Within rev-vdW-DF2, the reaction HfCl4(g) + 5/2 SiHCl3(g) + 3/2 H2(g) → HfSi(s) + 3/2 SiCl4(g) + 11/2 HCl(g) (remark: this method missed its lab check, putting depositions too far uphill) is found to have a ΔE_elec of reaction of 5.04 eV, a Gibbs free energy of reaction at 200 °C and 1 bar partial pressure of each gas of 3.93 eV, a Gibbs free energy of reaction at 300 °C and 1 bar partial pressure of each gas of 3.71 eV and a Gibbs free energy of reaction at 400 °C and 1 bar partial pressure of each gas of 3.48 eV. Within PBEsol at r²SCAN's lattice, substitutional beryllium on the gallium site neighboring a nitrogen-site vacancy (BeGa–VN) in wurtzite GaN [#186] (charge 0, C3v symmetry, local vibrational mode: the highest of 3, 2-fold degenerate) (remark: may lie within the host's longitudinal optical band) is found to have a wave number within the harmonic approximation of 776 1/cm. The band of the Hf-Cl stretch of Cl bonded to Hf (the lower in wavenumber of 2 such; one mode per cell) at the reacting site after the step N-H* + HfCl4 → N-HfCl3* + HCl on aminated m-HfO2(001) (bridging NH2: 3.8 nm⁻², bridging OH: 3.8 nm⁻²) (supercell cross-section 1.1 nm²) was studied in rev-vdW-DF2 (remark: not checked against measurements; the product may have lower forms; less sure, as it couples to atoms that were held), where its infrared intensity per cell for polarization perpendicular to the surface equals 11 km/mol. Within DD-r²SCAN, substitutional boron on the silicon site neighboring substitutional germanium on the silicon site (BSi–GeSi) in alpha-quartz SiO2 (overall spin moment 1 μB when the defect charge is 0, 0 μB when it is -1) is found to have a configuration coordinate displacement ΔQ for the 0/-1 transition of 4.62 amu^½ Å and a largest single-atom relaxation between charge states 0 and -1 of 0.61 Å. Within ωB97M-V with measured sublimation enthalpies and rev-vdW-DF2's formation energy of the solid, the reaction Co(acac)2(g) + 5 SiH2Cl2(g) → CoSi2(s) + 3 SiCl2(g) + 3 C2H2(g) + 4 CO(g) + 7 H2(g) + 4 HCl(g) (acac: acetylacetonate) (remark: this method missed its lab check) is found to have an enthalpy of reaction at 298 K of 16.71 eV. The mean spectrum of 8 random O atoms in a-InZnO (In:Zn = 5:1) (pristine, quenched model 4, 1 eV broadening, energies calibrated against the measured ZnO peak) was studied in r²SCAN with half a core hole (remark: such values missed their lab check; a learned potential made the glass), where its rising-edge energy at 0.25 Mb in the O K-edge absorption spectrum equals 531.22 eV, its normalized first moment of the O K-edge XAS spectrum over 528–548 eV equals 538.25 eV, its X-ray absorption peak energy E_p (O K edge, 1st of 2 peaks) equals 533.4 eV and its hν at the 2nd of 2 O K-edge absorption maxima equals 538.4 eV. Within optB88-vdW//rev-vdW-DF2, the reaction Rh(CH2CHCHCH2)(Cp)* → Rh(CH2CHCHCH)(Cp)* + H* on Rh(111) precovered with 5.7 NH per nm² (1.57 nm² cell) (remark: the same calculation in rev-vdW-DF2 missed its lab check on clean surfaces' barriers; it binds differently on the clean surface) is found to have a ΔΔE_TS (covered − clean, each vs. gas phase) of 1.95 eV. Substitutional magnesium on the indium site neighboring substitutional molybdenum on the indium site (MgIn–MoIn) in bixbyite In2O3 (charge +1, spin 1/2, on the In site with 6 O at a mean 2.18 Å and the In site with 6 O at a mean 2.19 Å, about C1 symmetry, nucleus: Mg with 5 O at 2.04 to 2.18 Å, part of the defect, 3.45 Å from the atom with the most spin) was studied in r²SCAN on HSE06 geometries, where its e²qQ/h for ²⁵Mg equals 7.80 MHz and its N↑ − N↓ in the atom's Voronoi cell equals 0.001 electrons. a free-standing (001) film of 4 cation layers cut from antipolar orthorhombic (Pbca) ZrO2 (indexed on a 10.1 × 5.3 × 5.1 Å cell, bare) was studied in r²SCAN+rVV10 (remark: not checked against measurements; it may have no barrier to the lower form; only metastable), where its E − E_min (E_min: lowest energy found for this film) equals 106 meV per cation. Within PBEsol on HSE06 geometries, Ca on Ga's site next to a vacancy of O in β-Ga2O3 [C2/m] (charge 0, spin 1/2, on the O site with 3 Ga at a mean 1.91 Å and the Ga site with 6 O at a mean 2.00 Å, about C1 symmetry, nucleus: Ga with 3 O at 1.83 to 1.86 Å, with the most spin) (remark: this charge is never the stable one; the isotropic part lacks core polarization) is found to have an isotropic hyperfine parameter a(⁶⁹Ga) of 1963 MHz and an anisotropic part (A∥ − a_iso)/2 of the ⁶⁹Ga hyperfine interaction of 66.6 MHz. Cleavage on the (0001) plane of TaN [P-62m] (ε-phase structure, a cut that shares one atomic plane's atoms between the two sides, with N outermost on one side and Ta and N on the other) was studied in RPBE on rescaled r²SCAN geometries (remark: not checked against measurements; may be of another magnetic state), where its relaxed work of separation W_sep in the 1×1 surface cell (both surfaces combined) equals 5.44 J m-2. Within HSE06-D3//r²SCAN+rVV10, O3 adsorbed on amorphous Ta2O5 with 4.7 OH per nm² (coverage 0.79 per nm², intact) (remark: not checked against measurements; the gap nearly closes, so it's sensitive to the cell and method; one small patch, and a learned potential made the glass; the surface is metastable, as it has a lower form) is found to have a ΔE_ads (negative means binding) of -0.33 eV. Within DD-PBE0, interstitial O in non-crystalline InGaZnO4 (at a site where it rests at charge 0 as a peroxide ion, with O bonded to Ga at 1.87 Å, Zn at 2.24 Å, and O bonded to Zn at 2.02 Å, Zn at 2.17 Å, In at 2.31 Å, Fermi level at the conduction band minimum, against ½O2) (remark: a learned potential made the glass; not checked against measurements, and a related check on crystals missed; a single hole may be bound too weakly; one site in one model) is found to have a formation energy of the defect in the -1 charge state of -0.02 eV. An O atom (neighbours Ga at 1.78 Å (which has 4 O), Zn at 1.91 Å (5 O), Zn at 2.02 Å (5 O)) in amorphous In-Ga-Zn oxide (In:Ga:Zn = 1:4:1) (defect-free, quenched sample 5, 1 eV broadening, energy scale calibrated to ZnO's measured peak) was studied in r²SCAN with half a core hole (remark: not checked against measurements; a learned potential made the glass), where its O K-edge absorption intensity at the top of peak 1 of 4 (as a cross section) equals 1.38 Mb, its σ_abs at O K-edge peak 2 of 4 equals 0.69 Mb, its O K-edge absorption cross section at the 3rd of 4 peaks equals 0.52 Mb and its σ_peak (O K-edge, peak 4 of 4) equals 0.57 Mb. Within r²SCAN+rVV10//rev-vdW-DF2, the reaction Sc(N(CH3)2)3* → Sc(CH3NCH2)(N(CH3)2)2* + H* on Al/Sc-terminated Al3Sc(111) precovered with 3.4 CH3CH(CH2)CH3 per nm² (cell cross-section 2.03 nm^2) (remark: the same calculation in rev-vdW-DF2 missed its lab check on clean surfaces' barriers) is found to have an intrinsic activation energy of the surface step, from the adsorbed reactant of 1.26 eV and an E_a,app (from the gas-phase reactant) of 0.38 eV. Within transition-state theory on PBEsol with r²SCAN+rVV10's prefactor, the isolated Nb adatom on Ag(111) at an A step (square microfacet) (remark: the same calculation in r2SCAN+rVV10 missed its lab check on barriers; the adatom is metastable, as it's lower once it enters or rearranges the surface; only a scale, as the barrier is under 3 kT) is found to have a terrace hopping rate per path at 25 °C of 2.5e+11 s⁻¹, a terrace hopping rate per path at 100 °C of 3.3e+11 s⁻¹, a terrace hopping rate per path at 250 °C of 4.5e+11 s⁻¹ and a terrace hopping rate per path at 400 °C of 5.4e+11 s⁻¹. Substitutional nitrogen on the phosphorus site neighboring a phosphorus-site vacancy (NP–VP) in zincblende GaP [#216] (charge 0, spin 1/2, about C1 symmetry, nucleus: P with 4 Ga at 2.35 to 2.38 Å, 6.16 Å from the atom with the most spin) was studied in HSE06 (remark: this charge is never the stable one; the isotropic part lacks core polarization), where its smallest-magnitude principal value of the ³¹P hyperfine tensor equals 54.9 MHz, its median-magnitude eigenvalue of A(³¹P) equals 56.2 MHz and its strongest principal phosphorus-31 hyperfine coupling equals 77.7 MHz. Substitutional chromium on the tantalum site (CrTa) in TaB2 [#191] was studied in PBEsol on r²SCAN geometries (remark: not checked against measurements), where its solution energy of Cr relative to bulk Cr and bulk Ta equals 1.10 eV. the gas-phase dissociation FeCpMe(CO)2⁺ → FeMe(CO)2⁺ + Cp was studied in ωB97M-V//ωB97X-D3(BJ) (remark: not checked against measurements; a ground state's spin is unsure), where its 0 K dissociation energy equals 3.20 eV. Substitutional hafnium on the aluminum site neighboring substitutional lithium on the aluminum site (HfAl–LiAl) in wurtzite AlN (charge 0, spin 1/2, about C1 symmetry, nucleus: N with 3 Al at 1.89 to 1.91 Å and 1 Li at 2.26 Å, with the most spin) was studied in HSE06, where its smallest-magnitude principal value of the ¹⁴N hyperfine tensor equals -14.6 MHz, its ¹⁴N principal hyperfine coupling constant (middle by magnitude) equals -14.7 MHz, its principal ¹⁴N hyperfine coupling constant of largest magnitude equals 93.6 MHz and its core spin-polarisation contribution to the ¹⁴N Fermi contact term equals -35.5 MHz. the reaction Al(iPr-amd)I* → AlI* + iPr-amd* on Al-terminated NiAl(100) (iPr-amd: N,N'-diisopropylacetamidinate) was studied in harmonic transition-state theory on RPBE//rev-vdW-DF2 (remark: DFT didn't follow the whole path), where its log10 of the rate constant of the forward reaction in s⁻¹ at 200 °C equals 4.3, its log10 of the rate constant of the forward reaction in s⁻¹ at 300 °C equals 5.8, its log10 of the rate constant of the forward reaction in s⁻¹ at 400 °C equals 6.9 and its log10 of the reverse rate coefficient in s⁻¹ per surface site at 300 °C, for unit coverages of the reacting species equals -5.7. Within binary-encounter-Bethe (BEB) theory on Hartree-Fock orbitals with an ωB97M-V threshold, gaseous SH(NMe2) (name: (dimethylamido)hydridosulfur) (remark: not checked against measurements) is found to have a total cross section for ionization by electron impact at 10 eV of 0.154 Å². Within r²SCAN on HSE06 geometries, substitutional iron on the lanthanum site (FeLa) in hexagonal La2O3 (charge +2, spin 7/2, about Cs symmetry, nucleus: O with 1 Fe at 1.91 Å and 3 La at 2.36 to 2.43 Å, 1.91 Å from the atom with the most spin) is found to have a ¹⁷O quadrupole coupling constant of -1.96 MHz and a N↑ − N↓ in the atom's Voronoi cell of 0.213 electrons. Mn diffusion along the coincidence-site-lattice interface between Cu(111) and O-terminated α-Al2O3(0001) (coincidence-site match of 13:4 surface cells, θ = 13.9°, Al2O3 strain -4.2%, -4.2%) was studied in r²SCAN (remark: this method missed its lab check; an idealized interface; metastable, as the host can rebuild around the defect), where its segregation energy referenced to the solute's lowest-energy site in bulk Cu (negative values favor segregation) equals -2.36 eV.